an O dangling bond (backed by two Hf) with Cl in place of the O near the interface of amorphous HfO2 on monolayer MoS2, 1.2 Å into the amorphous HfO2 from interface 2
functional: HSE06+D3(BJ)
remark: one site in one model; not checked against measurements
passivation reaction energy (negative if exothermic) exchanging atoms with Cl2 molecules and O2 molecules (Fermi level at mid-gap of monolayer MoS2): -0.37 eV